According to optPBE-vdW, V_Ge^{0} (site 3 of 3) in Ge5Si2C (space group Cmm2) (32-atom simulation cell) has a density of states N(E) averaged over approximately E_F ± 0.4 eV of 0.253 states/eV per atom.

According to r²SCAN+D3(BJ), V_Ti^{0} in TiMoS2Se2 (space group P3m1) (24-atom simulation cell) (remark: doubtful: the cell, or its vacuum, may be too small for this result) has a density of states N(E) averaged over approximately E_F ± 0.4 eV of 0.065 states/eV per atom.

According to HSE06, V_Cr^{0} (site 1 of 3) in Ti3Cr3CN5 (space group P3m1) (48-atom simulation cell) (remark: not the ground state) has a density of states N(E) averaged over approximately E_F ± 0.4 eV of 0.167 states/eV per atom, an electron spin polarization in an energy window around E_F of 1.77 %, a total spin moment per cell of 30.65 μ_B and a maximum site-projected spin moment of 2.644 μ_B.

At the GGA-PBEsol level, Y_Sc (5-fold site) in Sc2Te (space group I4/mmm) (site fraction 1/20) shows a density of states N(E) averaged over approximately E_F ± 0.4 eV of 0.910 states/eV per atom.

At the GGA-PBEsol level, V_C^{0} (next to 5 Nb and 1 Ta) in TiNb4TaC6 (space group P1) (36-atom simulation cell) shows a density of states N(E) averaged over approximately E_F ± 0.4 eV of 0.339 states/eV per atom.

According to r²SCAN, a neutral C interstitial in CrRh6Sn (space group P4/mmm) (32-atom cell) has a density of states N(E) averaged over approximately E_F ± 0.4 eV of 0.802 states/eV per atom, an electron spin polarization in an energy window around E_F of 21.85 % and a maximum site-projected spin moment of 2.382 μ_B.

According to rVV10, V_S^{0} (site 7 of 8) in Hf2TaSnS8 (space group P3m1) (48-atom simulation cell) has a density of states N(E) averaged over approximately E_F ± 0.4 eV of 0.325 states/eV per atom.

At the AM05 level, CuGaSnSiO6 (space group R3) shows a density of states N(E) averaged over approximately E_F ± 0.4 eV of 0.448 states/eV per atom.

At the HISS level, a neutral La vacancy in CsCl-type LaIn (space group Pm-3m) (32-atom cell) shows a density of states N(E) averaged over approximately E_F ± 0.4 eV of 0.487 states/eV per atom.

At the AM05 level, Pt13Ag3 (space group Amm2) shows a density of states N(E) averaged over approximately E_F ± 0.4 eV of 1.251 states/eV per atom.

According to r²SCAN, Ti2FeIr (space group P4/mmm) has a density of states N(E) averaged over approximately E_F ± 0.4 eV of 0.571 states/eV per atom, an electron spin polarization in an energy window around E_F of 28.73 % and a maximum site-projected spin moment of 1.764 μ_B.

According to r²SCAN, Hf substituting for V (site 1 of 3) in V5Mo (space group P-3m1) (1 in 30) has a density of states N(E) averaged over approximately E_F ± 0.4 eV of 1.333 states/eV per atom.

At the HISS level, Y2Pt4NiGa3 (space group C222) shows a density of states N(E) averaged over approximately E_F ± 0.4 eV of 0.360 states/eV per atom.

According to r²SCAN, Be_Sn in IrSn2 (space group Fm-3m) (6.25% Be doping) has a density of states N(E) averaged over approximately E_F ± 0.4 eV of 0.449 states/eV per atom.

At the OFR2 level, Hf3Ti4N7 (space group I4mm) shows a density of states N(E) averaged over approximately E_F ± 0.4 eV of 0.403 states/eV per atom.

At the MS-PBEl level, Mg3Y3Ir2Zn (space group P31m) shows a density of states N(E) averaged over approximately E_F ± 0.4 eV of 0.638 states/eV per atom.

At the HSE06 level, W_Ta in TaMo3 (space group P4/nmm) (site fraction 1/8) shows a density of states N(E) averaged over approximately E_F ± 0.4 eV of 0.358 states/eV per atom.

According to r²SCAN+SOC, Ta_Ti in Hf3Ti2C5 (space group C2/m) (site fraction 1/6) has a density of states N(E) averaged over approximately E_F ± 0.4 eV of 0.146 states/eV per atom.

According to LDA, Cr12GaSn2 (space group I4/m) has a density of states N(E) averaged over approximately E_F ± 0.4 eV of 0.730 states/eV per atom.

At the BEEF-vdW level, Nb3Au2 (space group I4/mmm) shows a density of states N(E) averaged over approximately E_F ± 0.4 eV of 0.656 states/eV per atom.

At the GGA-PBEsol level, LaCu3Ni2 (space group P6/mmm) shows a density of states N(E) averaged over approximately E_F ± 0.4 eV of 0.423 states/eV per atom.

At the r²SCAN level, HfV2P (space group Cmcm) shows a density of states N(E) averaged over approximately E_F ± 0.4 eV of 0.506 states/eV per atom.

At the MS-B86bl level, Pt substituting for Ge in Hf4Co7Ge6 (space group Im-3m) (1 in 12) shows a density of states N(E) averaged over approximately E_F ± 0.4 eV of 0.464 states/eV per atom.

According to AM05, C_i^{0} in TiCo2NiSi2 (space group P21/m) (24-atom simulation cell) has a density of states N(E) averaged over approximately E_F ± 0.4 eV of 0.619 states/eV per atom.